First-principles data

compound; space group; system; method; wavenumber of the lowest-lying optical phonon at the Brillouin zone centre (negative if imaginary) [1/cm]; ⟨ε∞⟩
TiCs2Cl3Br3; R3m; under 4.5 GPa pressure; GGA-PBEsol; 62.59; 4.821